crystal; symmetry; case; theory; remark; result
clean Si(001)-(2×1) surface; -; "band of the rock of CH3 bonded to Si (mixed with the wag of SiH2 bonded to C and Ge; 2 modes per cell) at the reacting site after the step SiH3CH3(g) → SiH2CH3* + H* (at the two atoms of one dimer (bare Si and bare Ge)), simulation cell of 2.4 nm²"; rev-vdW-DF2; the product may have lower forms; intensity-weighted ⟨ν̃_harm⟩ 833 cm^-1
SiO2 (amorphous, surface OH: 4.1 nm⁻²); -; "band of the skeletal bend at C bonded to two C and Si (mixed with the C-C stretch of CH bonded to two C; Si-C stretch of C bonded to two C and Si; one mode per cell) at the reacting site after the step O-H* + SiPh(OMe)3 → O-SiPh(OMe)2* + MeOH, simulation cell of 1.5 nm²"; r2SCAN+rVV10; "such values missed their lab check in r2SCAN+rVV10; one small patch, and a learned potential made the glass; the product may have lower forms"; wave number (harmonic) 1149 cm^-1
alpha-Al2O3; -; carbon at the aluminum position, charge +1, C3 symmetry, local vibrational mode: the 2nd highest of 2, mostly of atoms other than the defect's C; PBEsol at r2SCAN's lattice; its lab check passed, but had no case like this; wave number within the harmonic approximation 1030 cm^-1
(0001)-oriented SiC (4H polytype) with one OH bonded to each uppermost silicon atom; -; band of the O-H stretch of weakly hydrogen-bonded OH bonded to Si (one mode per cell) at the reacting site after the step O-H* + SiMe3(NMe2) → O-SiMe3* + HNMe2, simulation cell of 1.0 nm²; rev-vdW-DF2; "an idealized termination; the product may have lower forms"; wave number (harmonic) 3541 cm^-1
monoclinic HfO2; -; complex formed by carbon at the oxygen position and nitrogen at the oxygen position, charge +1, at a 3-fold site of O, C1 symmetry, local vibrational mode: the only one, mainly a stretch of N-C; PBEsol at r2SCAN's lattice; its lab check passed, but had no case like this; wave number within the harmonic approximation 1460 cm^-1
β-Si3N4; P63/m; complex formed by aluminum at the silicon position and a hydrogen interstitial defect, charge 0, C1 symmetry, local vibrational mode: the 3rd highest of 5, a bend or wag of H across its bond to N; RPBE at r2SCAN's lattice; -; wave number within the harmonic approximation 1203 cm^-1
bixbyite In2O3; Ia-3; C on O's site next to Mo on In's site, charge +3, C1 symmetry, local vibrational mode: the highest of 2, an asymmetric O-C-Mo stretch; r²SCAN; its lab check passed, but had no case like this; "wave number within the harmonic approximation 1280 cm^-1; ω_harm (¹²C → ¹³C at the defect's C) 1244 cm^-1; harmonic frequency ω with an O atom 1.33 Å away from the defect's C labeled as ¹⁸O instead of ¹⁶O 1263 cm^-1"
H-passivated Si0.5Ge0.5(100)-2×1 surface with one H atom per dimer atom; -; loss peak (mostly the Si-H stretch of SiH bonded to two Ge and Si) in the infrared difference spectrum (after less before, reacting groups only, field normal to the surface, 20 cm-1 line width) of the step Si-H* + MoO2Cl2 → Si-MoO2Cl* + HCl, simulation cell of 1.2 nm²; r2SCAN+rVV10; "one random arrangement of the alloy; the product may have lower forms"; wave number (harmonic) 2158 cm^-1
Ge; -; substitutional silicon atom, at the measured lattice, charge 0, Td symmetry, local vibrational mode: the only one, 3-fold degenerate; RPBE; -; harmonic mode frequency ω (64-site supercell, Brillouin zone sampled at one point) 388 cm^-1